Computed values

We ran r2SCAN on Ir_Al at the Σ5 (310)[001] STGB of CsCl-type IrAl (substituting on the most open Al site, one antisite atom per 0.85 nm²) (remark: not checked against measurements) and found that its segregation energy relative to a substitutional site in bulk IrAl (negative = favorable segregation) is -1.76 eV.